First-principles data

reaction Mo((CH3)3CN)2(CH3NCH2)(N(CH3)2)* → Mo((CH3)3CN)2(N(CH3)2)* + CH3NCH2* on Mo(111) by RPBE//rev-vdW-DF2 (remark: the barrier may be too low, as DFT didn't follow the whole path) -> activation barrier from the adsorbed reactant 0.05 eV